Computed values

Q: What does rVV10 give for fcc Rn (started as fcc)?
A: The bulk elastic modulus is 7 GPa.

Q: What does MACE-MPA-0 (machine-learned potential) give for MnFe2PtNi2 (space group P4mm) (+2% biaxial strain in the (001) plane)?
A: The strain energy is 3.848 meV per atom and the average in-plane stress (tensile positive) is 2.187 GPa.

Task: estimate the r²SCAN+D3(BJ) result for triclinic C6H12N2S4 (space group P-1, No. 2) (at 2 GPa).
Answer: a-axis lattice constant 5.546 Å, b 6.352 Å, cell length c 7.334 Å, density 1.743 g/cm^3, average nearest-neighbor distance 1.202 Å and shortest bond length from H to its first coordination sphere 1.030 Å

Task: estimate the PBEsol+U+SOC result for monoclinic americium dibromide (AmBr2) (space group P21/c, No. 14).
Answer: magnetic moment per atom 2.24 μB per atom

Task: estimate the PBEsol result for Pb3In2O6 (space group I4/mmm).
Answer: lowest zone-center optical phonon frequency (negative if imaginary) -145.3 cm⁻¹, E_onset (α = 10 μm⁻¹) 2.221 eV, reflectance at 589 nm 28.45 %, n(589 nm) 3.245, Im(ñ) at 589 nm 0.348 and n(193 nm) 1.811

Q: What does PBEsol+U+SOC give for Sc2CoCrO6 (space group R-3)?
A: The magnetic moment per atom is 0.30 μB per atom.

Task: estimate the PBEsol result for Pt2Ni3Al5 (space group P2/m) (-1.2% uniaxial strain along [001]).
Answer: average volume per atom 12.8 Å3/atom

Task: estimate the HSE06@PBE result for monoclinic Ga2Al4P3As3 (space group Pm, No. 6) (-1.5% biaxial strain in the (001) plane).
Answer: computed band gap Eg 1.80 eV